Calculated properties

According to r²SCAN, Li2ScCu2As2 (space group R-3m) has a resistivity ρ at 300 K of 43.2 μΩ-cm.

At the r²SCAN level, Au₃Cd (space group P6₃/mmc, hexagonal) shows a resistivity ρ at 300 K of 6.7 μΩ-cm.

At the GGA-PBEsol level, Al₄LaRhSi₂ (space group P4/mmm, tetragonal) shows a resistivity ρ at 300 K of 32.6 μΩ-cm.

According to GGA-PBEsol, B₂Co₂Zr (space group I4/mmm, tetragonal) has a resistivity ρ at 300 K of 8.0 μΩ-cm.